| formula | symmetry | system | theory | remark | E_f [eV] |
|---|---|---|---|---|---|
| Fr2NaAsBr6 | Fm-3m | neutral francium-site vacancy, supercell size: 40 atoms, reference: pure elements | optPBE-vdW | - | 5.2 |
| Ti2Al | P-62m | neutral titanium-site vacancy (next to 6 Al and 6 Ti), 36-atom supercell, Al-rich conditions | SevenNet-l3i5 (machine-learned potential) | - | 1.2 |
| Mg6IrPd2 | P-3m1 | neutral Mg vacancy (next to 1 Ir, 3 Mg and 3 Pd), 36-atom cell, from the pure elements | MS0 | doubtful: it includes the strain energy of another functional's geometry | 0.6 |
| Cu3Ga3Se2Te4 | Cc | neutral gallium-site vacancy (next to 3 Se and 1 Te), supercell size: 24 atoms, reference: pure elements | optB88-vdW | doubtful: it includes the strain energy of another functional's geometry | 1.8 |
| Si2Te | - | neutral silicon on the tellurium site in a sheet, 24-atom supercell, Si-rich conditions | r2SCAN+SOC | doubtful: it includes the strain energy of another functional's geometry | 1.5 |
| Mg3Cd3STe5 | P3m1 | neutral cadmium-site vacancy (next to 4 Te), supercell size: 48 atoms, reference: pure elements | PBEsol | doubtful | 2.4 |
| Sc4PdZnAl2 | R-3m | neutral Al vacancy, 32-atom cell, from the pure elements | r2SCAN+D3(BJ)-ATM | - | 1.6 |
| Sc3ZrSn2 | P-4m2 | neutral scandium on the zirconium site, supercell size: 24 atoms, reference: pure elements | r2SCAN+SOC | - | -0.3 |
| Ba6PdN | C2/m | neutral H interstitial, 32-atom cell, from the pure elements | PET-MAD-S 1.6 (machine-learned potential) | - | -0.9 |
| Fe6CoSi | P4/mmm | neutral iron on the cobalt site, supercell size: 32 atoms, reference: pure elements | r2SCAN+rVV10 | doubtful: it includes the strain energy of another functional's geometry | 0.3 |
| Fe3Ir | Fm-3m | neutral iron-site vacancy (next to 8 Fe), 32-atom supercell, Ir-rich conditions | PBEsol | - | 1.9 |
| CaCu3Sn4O12 | Im-3 | neutral Sn vacancy, 40-atom cell, from the pure elements | LDA | doubtful: it includes the strain energy of another functional's geometry | 5.2 |
| Sr8BiSb5 | I-4 | neutral antimony-site vacancy (site 2 of 2), supercell size: 28 atoms, reference: pure elements | r2SCAN+SOC | doubtful: it includes the strain energy of another functional's geometry | 1.0 |
| ordered BaAg2Sb0.5As1.5 | P-4m2 | neutral barium-site vacancy, supercell size: 30 atoms, reference: pure elements | PBEsol | - | 4.1 |
| PtCu3Zn4 | Pmma | neutral Zn vacancy (site 1 of 2), 32-atom cell, from the pure elements | PBEsol | - | 1.4 |
| In2Ga6Se7S | P3m1 | neutral Ga-on-In antisite (site 1 of 2), 48-atom cell, from the pure elements | mBEEF | doubtful: it includes the strain energy of another functional's geometry | -0.3 |
| Sc5Sn3 | P63/mcm | neutral interstitial hydrogen, 32-atom supercell, Sn-rich conditions | PBEsol | - | -0.9 |
| Mo3S3Se2Te | P1 | neutral sulfur-site vacancy (site 2 of 3), supercell size: 36 atoms, reference: pure elements | rVV10 | doubtful: it relaxed to a cell whose proportions differ from the given one's by over 8% | 3.0 |
| Ta2CN | P-3m1 | neutral tantalum-site vacancy (next to 3 C and 3 N), supercell size: 32 atoms, reference: pure elements | r²SCAN | - | 2.9 |
| ScTeI | P3m1 | neutral Te-on-I antisite, 27-atom cell, from the pure elements | MACE-MPA-0+D3(BJ) (machine-learned potential) | - | 1.4 |
| BaLaMn2S5 | P4/mmm | neutral lanthanum-site vacancy, supercell size: 36 atoms, reference: pure elements | PBEsol | not the ground state | 6.8 |
| ordered Mg0.2Hg0.8Se0.2Te0.8 | Imm2 | neutral tellurium-site vacancy (site 3 of 4), supercell size: 30 atoms, reference: pure elements | OFR2 | doubtful: it includes the strain energy of another functional's geometry | 1.9 |
| Pd2AgCu5 | I4/mmm | neutral silver on the copper site (next to 2 Ag, 6 Cu and 4 Pd), supercell size: 32 atoms, reference: pure elements | PBEsol | - | 0.3 |
| La3SnO2 | I4/mmm | neutral interstitial carbon, supercell size: 30 atoms, reference: pure elements | PET-OMat-S (machine-learned potential) | - | 1.5 |
| ordered GeS0.375Se0.625 | P1 | neutral sulfur-site vacancy (site 1 of 2), supercell size: 32 atoms, reference: pure elements | r2SCAN+rVV10 | - | 2.6 |
| RbNiC2N2Cl | I4/mmm | neutral chlorine on the nitrogen site, supercell size: 28 atoms, reference: pure elements | LDA | doubtful: it includes the strain energy of another functional's geometry | 5.1 |
| CaMo6Te6 | P-6 | neutral interstitial tellurium, supercell size: 26 atoms, reference: pure elements | PBEsol | - | 1.8 |
| AcScTeO6 | P312 | neutral Sc interstitial, 27-atom cell, from the pure elements | mBEEF | doubtful: it includes the strain energy of another functional's geometry | -2.0 |
| Nb7Rh | R-3m | neutral rhodium on the niobium site (site 1 of 3), 32-atom supercell, Nb-rich conditions | LDA | doubtful: it includes the strain energy of another functional's geometry | 0.9 |
| La2Sc2Ge2N | I4/mmm | neutral lanthanum on the scandium site, supercell size: 35 atoms, reference: pure elements | r2SCAN-L | doubtful: it includes the strain energy of another functional's geometry | 1.6 |
| Ir3RhIn4 | I4/mmm | neutral indium on the iridium site (14-fold site), supercell size: 32 atoms, reference: pure elements | r2SCAN+SOC | doubtful: it includes the strain energy of another functional's geometry | 1.8 |
| Hf3TiVN5 | R3m | neutral vanadium-site vacancy, supercell size: 40 atoms, reference: pure elements | r2SCAN+D3(BJ) | doubtful: it includes the strain energy of another functional's geometry | 1.3 |